Computed values

Compound, Space group, Functional, Result
monoclinic Na₃Bi₂CrSe₆ (sodium bismuth chromium selenide), "C2/m, No. 12", r2SCAN+rVV10, dNN(Cr–Se) 2.61 Å; dNN(Bi–Se) 2.91 Å; dNN(Na–Se) 2.91 Å
triclinic C₈H₆CrO₄, "P1̄, No. 2", r2SCAN+rVV10, per-atom electron population of the occupied Cr(3d) states 5.3; occupied Cr 3d band center relative to the valence band maximum -1.73 eV; per-atom electron population of the occupied H(1s) states 0.7; occupied H 1s band center relative to the valence band maximum -6.29 eV; per-atom electron population of the occupied C(2p) states 2.6; occupied C 2p band center relative to the valence band maximum -5.39 eV
monoclinic BaCuFeF₇ (barium copper iron fluoride), "C2, No. 5", r2SCAN+U, bulk modulus divided by modulus of rigidity 2.66; P-wave velocity VP 4.50 km/s; transverse speed of sound 2.25 km/s; average sound speed v_avg 2.53 km/s; ΘD 319 K; theoretical minimum κL 0.90 W/(m K)
orthorhombic Y₂NbCo₂ intermetallic, "Immm, No. 71", DFT (r2SCAN), second-order elastic constant C44 27.2 GPa; second-order elastic constant C55 41.2 GPa; second-order elastic constant C66 47.2 GPa
tetragonal Y₂RuZn₄ intermetallic, "P4/nmm, No. 129", DFT (r2SCAN), imaginary dielectric function ε2 (interband only) at 0.5 eV 15; imaginary dielectric function ε2 (interband only) at 0.75 eV 23; imaginary dielectric function ε2 (interband only) at 1 eV 40; imaginary dielectric function ε2 (interband only) at 1.25 eV 30; imaginary dielectric function ε2 (interband only) at 1.5 eV 27; imaginary dielectric function ε2 (interband only) at 2 eV 29
orthorhombic Ba₂BiNa₃Sb₂Sr, "Amm2, No. 38", r2SCAN+rVV10, electron band mass 0.37 m0
monoclinic HfTaTe₄ (hafnium tantalum telluride), "P2/m, No. 10", r2SCAN+rVV10, average Bader volume of Hf 14.6 Å3; average Bader volume of Ta 16.1 Å3; average Bader volume of Te 36.5 Å3
rhombohedral Ni₃O₂₄P₆Sn₂Ti, "R3, No. 146", r2SCAN+U, electron band mass 14.00 m0
La2Rh4GaSi3, P-4m2, DFT (r2SCAN), imaginary dielectric function ε2 (interband only) at 0.5 eV 61; imaginary dielectric function ε2 (interband only) at 0.75 eV 55; imaginary dielectric function ε2 (interband only) at 1 eV 45; imaginary dielectric function ε2 (interband only) at 1.25 eV 26; imaginary dielectric function ε2 (interband only) at 1.5 eV 19; imaginary dielectric function ε2 (interband only) at 2 eV 14
K2Te2, P-62m, r2SCAN+rVV10, nearest-neighbour spacing d(Te–Te) 2.80 Å; dNN(K–Te) 3.51 Å
C8H22Al2F2N2O8P2, P-1, hybrid DFT (HSE06), calculated Eg 7.66 eV
orthorhombic Sc₂ZnGa₅ intermetallic, "Pbam, No. 55", DFT (r2SCAN), unscreened free-electron (Drude) plasma energy 5.67 eV; lowest of the three principal unscreened plasma energies 5.44 eV; lowest-energy plasmon 14.56 eV; plasmonic figure of merit −ε′/ε″ at 633 nm 0.10; solar absorptance of an opaque sample 34 %; fraction of daylight transmitted by a 10-nm-thick film 9 %
tetragonal InSn₃Se₄ (indium tin selenide), "P4/mmm, No. 123", r2SCAN+rVV10, ρλ product along the least favorable axis 86.1 ×10⁻¹⁶ Ω m²
La2Au3Ga5, Ibam, DFT (r2SCAN), imaginary dielectric function ε2 (interband only) at 0.5 eV 71; imaginary dielectric function ε2 (interband only) at 0.75 eV 41; imaginary dielectric function ε2 (interband only) at 1 eV 31; imaginary dielectric function ε2 (interband only) at 1.25 eV 22; imaginary dielectric function ε2 (interband only) at 1.5 eV 18; imaginary dielectric function ε2 (interband only) at 2 eV 18
rhombohedral LiCa₂Rh₃ intermetallic, "R3̄m, No. 166", DFT (r2SCAN), E_f -0.37 eV atom⁻¹
Mg4Rh5In, P4/mmm, DFT (r2SCAN), imaginary dielectric function ε2 (interband only) at 3 eV 8.4; imaginary dielectric function ε2 (interband only) at 5 eV 6.7